| Compound | Symmetry | Case | measured | Theory | Remark | Result |
|---|---|---|---|---|---|---|
| PtIrSi2 | Pmn21 | -2% biaxial strain in the (001) plane | - | GGA-PBE | - | DOS near EF (about ±0.2 eV) 0.139 states/eV per atom; strain energy 13.66 meV per atom; mean in-plane normal stress in the tension-positive convention -7.510 GPa |
| Ta2Si3C4Ge | P3m1 | - | - | rev-vdW-DF2 | - | DOS near EF (about ±0.2 eV) 0.466 states/eV per atom |
| Zr2TiGeO8 | Cm | at 20 GPa | - | r2SCAN meta-GGA | doubtful | hole conductivity effective mass (directional harmonic mean) 3.926 m₀ |
| Co3Bi2P2 | C2/m | - | - | WC | - | volume per atom 17.1 Å³ per atom |
| SnGe | R-3m | - | - | GFN1-xTB (tight binding) | - | volume per atom 28.6 Å³ per atom |
| Sn5SSe2Te2 | Imm2 | +2% biaxial strain in the (100) plane | - | GGA-PBEsol | - | strain energy 5.389 meV per atom; mean in-plane normal stress in the tension-positive convention 1.544 GPa |
| InAuSb2 | R3m | - | - | DFT-LDA | - | ΔEf 0.09 eV/atom |
| In2Al4As4BiP | P3m1 | at 3 GPa | - | GGA-PBEsol | - | volume per atom 24.2 Å³ per atom |
| GeSiC | Imm2 | +2% biaxial strain in the (001) plane | - | GGA-PBEsol | doubtful | strain energy 7.126 meV per atom |
| NiAl | R-3m | - | NiAl (Pm-3m): formation enthalpy -117 kJ/mol | MACE-MPA-0 (machine-learned potential) | - | ΔEf -0.41 eV/atom |
| NaAgCl2 | P4/mmm | - | - | HSE06@PBE | - | computed E_gap 2.79 eV |
| TaW5Mo2 | Pm | - | - | optB86b-vdW | - | computed E_gap 0.00 eV |